DFT results

Compound & Space group & Theory & Formation energy from the elements [eV atom⁻¹] \\
\hline
Cs$_2$HgS$_2$ & Pbam & DFT (PBEsol) & -0.90 \\